{"formula": "amorphous-phase La2O3", "case": "reaction La-O + HCl → La-Cl + H-O of one molecule with one La-O bond, before exposure to the molecule, at one La–O bond (2.33 Å) selected for a low-lying transition state, attacked La with 5 O neighbours, leaving O with 3 La neighbours at 104° and 141° to the bond", "xc": "r²SCAN+rVV10", "remark": "a learned potential made the glass", "Bader effective charge of the La being attacked [e]": 2.06, "Bader charge of the leaving oxygen [e]": -1.37}
{"formula": "amorphous La2Si2O7", "case": "reaction La-O + H2 → La-H + H-O of one molecule with one La-O bond, at one 2.43 Å bond picked as typical, with the attacked La bonded to 8 O, and the leaving O to 1 Si and 2 La at angles of 108° and 157° to the bond, before the molecule comes", "xc": "r²SCAN+rVV10", "remark": "a learned potential made the glass", "Bader effective charge of the La being attacked [e]": 2.26, "Bader charge of the leaving oxygen [e]": -1.55}